Calculated properties

compound & symmetry & case & theory & remark & result \\
\hline
manganese(II) diarsenate(1 1 0) & C2/m & thickness t = 5.2 Å & r²SCAN & not the ground state; doubtful: the result may have an error that comes from the set-up or the analysis & maximum local spin moment 4.304 μB \\
YPd5Sn & P4/mmm & neutral palladium-on-tin antisite defect (Pd_Sn), relative to the pure elements, supercell of 28 atoms & mBEEF & doubtful: it includes the strain energy of another functional's geometry & ΔEf 3.19 eV \\
Sb4O2S2TeSe & Cm & - & rev-vdW-DF2 & doubtful & directionally averaged hole effective mass (harmonic mean) 0.445 mₑ \\
AuCu2InSn4 & P-3m1 & palladium atom occupying a copper lattice site (Pd_Cu), 1 out of 8 & r²SCAN & - & average DOS within approximately ±0.4 eV of the Fermi level 0.404 states/eV per atom \\
Ga2PAs(0001) & R-3m & thickness t = 13.0 Å & MS-B86bl & doubtful: it includes the strain energy of another functional's geometry & surface formation energy 1.38 J/m² \\
Na2H6PtO6 & P-3 & - & r2SCAN+rVV10 & - & computed Eg (direct) 3.073 eV \\
pyroxene-type BiGaO3 & - & cadmium atom occupying a bismuth lattice site (Cd_Bi), 1 out of 8 & r²SCAN & - & substitutional energy 1.72 eV \\
Sr2Pd4GeAs3 & P-4m2 & neutral arsenic vacancy (V_As) (4-fold site), 30 atoms per supercell & BEEF-vdW & - & average DOS within approximately ±0.4 eV of the Fermi level 0.543 states/eV per atom \\
BaAg12 & C2/m & neutral silver vacancy (V_Ag) (site 1 of 3), 26 atoms per supercell & r2SCAN+SOC & - & average DOS within approximately ±0.4 eV of the Fermi level 0.273 states/eV per atom \\
Cs2Hg2Br2I3Cl & Pm & - & r²SCAN & - & average distance from I to the nearest atom 2.760 Å; average distance from Cl to the nearest atom 2.481 Å \\
TiVO4(0 1 0) & P2_1/m & thickness t = 9.2 Å & HSE06 & - & magnetization M 0.17 μ_B/atom \\
MgFe6Ge4 & - & (0001)-oriented film, ≈13-Å-thick layer with the outermost Ge substituted by Pb, indices in the ordered crystal's lattice basis & r²SCAN & - & average DOS within approximately ±0.2 eV of the Fermi level 0.469 states/eV per atom; near-EF spin polarization 7.89 %; maximum local spin moment 2.606 μB \\
MgRh4ZnGa2 & P4/mmm & neutral rhodium-on-zinc antisite defect (Rh_Zn), 32 atoms per supercell & r²SCAN & - & average DOS within approximately ±0.4 eV of the Fermi level 0.395 states/eV per atom \\
WTiSiGe3 & C2 & neutral silicon-on-germanium antisite defect (Si_Ge) (next to 7 Ge, 2 Si, 2 Ti and 3 W), 36 atoms per supercell & r²SCAN & - & average DOS within approximately ±0.4 eV of the Fermi level 0.354 states/eV per atom \\
La3B2N4(1 0 0) & Immm & thickness t = 5.4 Å & HSE06 & - & computed bandgap 0.00 eV \\
β-W-type Nb3In & - & zinc atom occupying a niobium lattice site (Zn_Nb), 1 out of 24 & r²SCAN & - & lattice parameter a 5.300 Å; mean dopant–neighbour distance over the 14 closest atoms 3.101 Å; change in average atomic volume -0.344 % \\